Compound	Symmetry	Case	Functional	Remark	Result
CuZrP₂	P4/nmm	-	LDA	doubtful: the average over energy may be far from the value at the Fermi level itself, and can even change the other way	density of states within about 0.2 eV of the Fermi energy 0.325 states/eV per atom
TaW₂MoP₄	C2	-	PBEsol	-	density of states within about 0.2 eV of the Fermi energy 0.483 states/eV per atom; polycrystalline shear modulus in the Voigt-Reuss-Hill approximation 141.2 GPa; Young's modulus (Voigt–Reuss–Hill average) 354.5 GPa; Poisson's ratio ν_H in the Hill approximation 0.255; polycrystalline longitudinal elastic wave velocity v_l 6.252 km s⁻¹; S-wave velocity of the polycrystalline material 3.583 km s⁻¹
ZrNbW₂Ge₂	P4mm	with the lattice vectors of ZrNbV₂Ge₂	LDA	-	density of states within about 0.2 eV of the Fermi energy 0.472 states/eV per atom
Ge₂N₂O	I4/mmm	-	rSCAN	-	density of states within about 0.2 eV of the Fermi energy 0.078 states/eV per atom
Sc₃AuZn₃Si₂	P-62m	-	LDA	-	density of states within about 0.2 eV of the Fermi energy 0.243 states/eV per atom
Ru₂PtNi	Pmm2	-	MS1	-	density of states within about 0.2 eV of the Fermi energy 0.990 states/eV per atom; average Fermi velocity 3.661 10⁵ m/s
Sc₂CH₂	P-3m1	+1% equibiaxial strain in (0001), other strain components zero	LDA (VWN)	-	density of states within about 0.2 eV of the Fermi energy 0.154 states/eV per atom
HfAg₂	P4/nmm	-	r²SCAN	doubtful	density of states within about 0.2 eV of the Fermi energy 0.263 states/eV per atom